* elemental silicon (Si), Co substitutional, charge -1, spin 1, about Cs symmetry, nucleus: Si with 4 Si at 2.34 to 2.36 Å, 3.9 Å from the atom with the most spin: hybrid DFT (HSE06) (remark: the isotropic part lacks core polarization) principal ²⁹Si hyperfine value (smallest in size) -8.36 MHz, principal ²⁹Si hyperfine value (middle in size) -8.70 MHz, principal ²⁹Si hyperfine value (largest in size) -12.3 MHz